First-principles data

bare monoclinic HfO2(-111), N atom (in C9H17HfN2; bonded to 2 C and Hf, and to Hf of the surface; one of 2 alike) of the adsorbed product of the step HfCp(NMe2)3 → Hf(C5H5)(NMe2)2* + NMe2*, coverage 0.76 per nm²; r2SCAN ΔSCF on r2SCAN+rVV10 geometries (remark: not checked against measurements; the product may have lower forms); core-level N 1s binding-energy shift (relative to N bonded to 2 C and Hf in gaseous HfCp(NMe2)3, a mean over 3 such atoms): 0.44 eV; initial-state part of the N 1s shift (relative to N bonded to 2 C and Hf in gaseous HfCp(NMe2)3, a mean over 3 such atoms): 1.43 eV; final-state (screening) part of the N 1s shift (relative to N bonded to 2 C and Hf in gaseous HfCp(NMe2)3, a mean over 3 such atoms): -0.99 eV
bare Cu(111), N atom (bonded to 2 H and C, and to Cu of the surface) of intact adsorbed tBuNH2, coverage 1.14 per nm²; r2SCAN ΔSCF on r2SCAN+rVV10 geometries (remark: not checked against measurements); core-level N 1s binding-energy shift (relative to N bonded to 2 H and C in gaseous tBuNH2, after adding the adsorbate-free surface's work function): -0.16 eV; initial-state part of the N 1s shift (relative to N bonded to 2 H and C in gaseous tBuNH2, after adding the adsorbate-free surface's work function): 2.72 eV; final-state (screening) part of the N 1s shift (relative to N bonded to 2 H and C in gaseous tBuNH2, after adding the adsorbate-free surface's work function): -2.88 eV
Ir(111), with a quarter layer of O in fcc hollows (2×2), N atom (bonded to 2 C and Ta; N-C 1.45 to 1.46 Å, N-Ta 2.04 Å; one of 2 alike) of intact adsorbed Ta(NMe2)5, coverage 0.98 per nm²; r2SCAN ΔSCF on r2SCAN+rVV10 geometries (remark: not checked against measurements; at best metastable, as a reacted form is lower; the hole is probably overscreened in this small cell); core-level N 1s binding-energy shift (relative to N bonded to 2 C and Ta in gaseous Ta(NMe2)5, which has several such atoms, after adding the adsorbate-free surface's work function): 0.57 eV; final-state (screening) part of the N 1s shift (relative to N bonded to 2 C and Ta in gaseous Ta(NMe2)5, which has several such atoms, after adding the adsorbate-free surface's work function): -1.53 eV
slab of Al0.25Ga0.75N with Si3N4-covered polar faces, N atom (bonded to 1 H at 1.02 Å and 2 Si at 1.69 to 1.72 Å; 2.8 Å from the defect's centre; 2.8 Å into the amorphous Si3N4 from the interface at the metal face (0001) of Al0.25Ga0.75N) at an N dangling bond (backed by two Si and one Ga) (charge -1; 1.1 Å into the amorphous Si3N4 from the interface at the metal face (0001) of Al0.25Ga0.75N) in a stack; HSE06 ΔSCF (remark: atoms' shifts narrowly missed their lab check; one small model of the interface; includes this model's interface dipole); core-level N 1s binding-energy shift (relative to the mean line inside the Al0.25Ga0.75N without the defect): -0.35 eV